Simulation summary

compound; space group; case; theory; result
Co4Ga; I4/m; spins alternating (001) planes; PBEsol+SOC; "N(E) within ~0.4 eV of EF 1.725 states/eV per atom; maximum site-projected spin moment 0.000 μB; energy relative to the ferromagnetically initialized state 60.89 meV per Co atom"
Ta3WAs4; P-1; -; r2SCAN; "N(E) within ~0.4 eV of EF 0.378 states/eV per atom; energy difference ΔE with respect to the Cc ordered configuration 3.516 meV per atom"
NbW3S4Se4; Imm2; uniaxial [001] strain of +3%; HSEsol; N(E) within ~0.4 eV of EF 0.238 states/eV per atom
YMn3In9; C2/m; -; HSE06; "N(E) within ~0.4 eV of EF 0.392 states/eV per atom; spin polarisation near the Fermi level -21.49 %; maximum site-projected spin moment 4.074 μB"
TaMoSi2C4; P3m1; 10% unlike-species pairs, P3m1 ordering; HSE06; N(E) within ~0.4 eV of EF 0.240 states/eV per atom
RhCo3Ni2Al6; I4/mmm; -; HISS; "N(E) within ~0.4 eV of EF 0.188 states/eV per atom; spin polarisation near the Fermi level 9.87 %; maximum site-projected spin moment 1.571 μB"
cubic perovskite BaMoO3; Pm-3m; -; PBEsol; N(E) within ~0.4 eV of EF 0.385 states/eV per atom
Pt2Al; Pnma; (010)-plane biaxial strain: +2.4%, cell clamped out of plane; r2SCAN; "N(E) within ~0.4 eV of EF 0.360 states/eV per atom; ΔE vs. the undeformed cell 23.46 meV per atom; avg. in-plane stress (+ = tension) 9.925 GPa"
ZrTiTa2Nb4Ge4; Pmm2; -; SOGGA; N(E) within ~0.4 eV of EF 0.511 states/eV per atom
TiW2Mo4Al; R3m; R3m order with 50% unlike pairs; rMS-RPBEl; N(E) within ~0.4 eV of EF 0.861 states/eV per atom
BaCuCrAs2; I-4m2; spin spiral, turn angle 120°; r2SCAN; "N(E) within ~0.4 eV of EF 0.586 states/eV per atom; maximum site-projected spin moment 3.000 μB"
Mg2Hf2SbAs; Cmcm; -; PBEsol; N(E) within ~0.4 eV of EF 0.419 states/eV per atom